ScAlN2 (space group P-4m2), -2.4% biaxial strain in the (001) plane by GW (G0W0 from PBE) (remark: doubtful: the pseudopotential, basis or grid may have caused an error) => calculated band gap 3.32 eV
LiPb2Sn (space group Fm-3m) by DFT-r2SCAN => calculated band gap 0.00 eV